DFT results

crystal; symmetry; system; method; remark; isotropic ⁶⁹Ga hyperfine coupling a [MHz]; axial ⁶⁹Ga hyperfine coupling b (A∥ = a + 2b) [MHz]
wurtzite gallium nitride; P63mc; nitrogen-on-gallium antisite defect, charge -2, spin 1, about C1 symmetry, nucleus: Ga with 4 N at 1.91 to 1.94 Å, 2.72 Å from the atom with the most spin; r2SCAN on HSE06 geometries; "the state is in doubt; the ground state is unsure; the isotropic part lacks core polarization; in a test radical the isotropic part was over 25% off the all-electron value"; 153; 10.6
β-gallium oxide; C2/m; complex of titanium on the gallium site and zinc on the gallium site, charge +1, spin 1/2, on the Ga site with 4 O at a mean 1.84 Å and the Ga site with 6 O at a mean 2.00 Å, about C1 symmetry, nucleus: Ga with 4 O at 1.82 to 1.87 Å, 3.24 Å from the atom with the most spin; DD-PBE0 on HSE06 geometries; the isotropic part lacks core polarization; -24.2; 0.55
zinc-blende gallium arsenide; F-43m; platinum on the gallium site, charge 0, spin 3/2, about Td symmetry, nucleus: Ga with 4 As at 2.45 to 2.46 Å, 8.01 Å from the atom with the most spin, mean of 12 alike; PBEsol on HSE06 geometries; "the ground state is unsure; the isotropic part lacks core polarization"; 7.30; 0.63